Calculated properties

| crystal | symmetry | case | theory | result |
|---|---|---|---|---|
| Cr2O6ScV | R3 | nickel substitutional on chromium (site 1 of 2), 1 of 8 replaced | GGA-PBEsol | density of states within about 0.4 eV of the Fermi level 0.411 states/eV per atom; spin polarisation near the Fermi level -79.38 %; net spin moment of the cell 16 μB; largest spin moment on one atom 2.338 μB |
| Mg3LaY2Ir3 | Amm2 | (010) surface, 6.3 Å film | vdW-DF-C09 | density of states within about 0.2 eV of the Fermi level 0.617 states/eV per atom |
| (110)-oriented Co3Zn surface | P4/mmm | film 8.9 angstroms in thickness | GGA-PBEsol | net magnetic moment 1.16 μB per atom |
| BiIn3S6 | P21/m | - | vdW-DF3-opt1 | calculated band gap 1.50 eV |